We ran HSE06 + SOC on positive charge carriers (holes) in scheelite-type SrMoO4 (space group I41/a) and found that its Seebeck coefficient α for a doping density of 1e+18/cm³ at 900 K is 856 μV/K, its Seebeck coefficient α for a doping density of 1e+19/cm³ at 900 K is 657 μV/K, its Seebeck coefficient α for a doping density of 1e+20/cm³ at 900 K is 459 μV/K and its Seebeck coefficient α for a doping density of 1e+21/cm³ at 900 K is 262 μV/K.